Computed values

compound; symmetry; theory; theoretical density [g/cm^3]; ⟨d_NN⟩ [Å]; length of lattice vector a [Å]; unit-cell edge length c [Å]; mean bond length at the Cl site for 2-fold coordination [Å]
RbHgBiCl6; P312; r2SCAN; 3.825; 2.765; 7.044; 7.150; 2.711